According to ωB97X-D3(BJ), the reactant complex of the gas-phase insertion Ta(CH3)3Cl2 + GeH2 → Ta(GeH2CH3)(CH3)2Cl2 (singlet) has a distance between the Ta and C atoms whose bond is broken in the reaction of 2.18 Å, a Mayer bond order of the reaction's scissile Ta–C bond of 1.13, a Ta-Ge internuclear distance for the bond formed in going from reactants to products of 2.83 Å, a Ta-Ge Mayer bond order (bond formed by the reaction) of 0.45, a Ge-C internuclear distance for the bond formed in going from reactants to products of 3.38 Å and a Ge-C Mayer bond order (bond formed by the reaction) of 0.02.